Calculated properties

KInS2 [C2/c], on the r2SCAN+rVV10 structure by G₀W₀@PBE => computed least direct gap 3.62 eV
Li2SO4·H2O [P21] by revPBE => energy of formation -1.5 eV per atom [measured: formation enthalpy = -414.2 kcal/mol for Li2SO4(H2O) (298 K)]